Simulation summary

[r2SCAN] MnRhGa in P63/mmc: spontaneous magnetization = 1.06 T, spin polarization of the density of states at the Fermi level = 3 %
[r2SCAN] Ba3NbF10 in Cmcm: spontaneous magnetization = 0.053 T
[r2SCAN+rVV10] C28H34CoN4O12 in P-1: spontaneous magnetization = 0.049 T
[r2SCAN] Fe3Co3Ge2 in Pmmm: spontaneous magnetization = 1.44 T, spin polarization of the density of states at the Fermi level = 19 %
[r2SCAN+U] Ac3Ni2ScO9 in P-3m1: spontaneous magnetization = 0.13 T, spin polarization of the density of states at the Fermi level = 100 %
[r2SCAN] Mg2AlTi3S8 in R-3m: spontaneous magnetization = 0.13 T, spin polarization of the density of states at the Fermi level = 100 %
[r2SCAN] CrFe3Ir4 in I4/mmm: spontaneous magnetization = 0.13 T, spin polarization of the density of states at the Fermi level = 2 %
[r2SCAN] KEu(SO4)2·H2O in P21/c: spontaneous magnetization = 0.37 T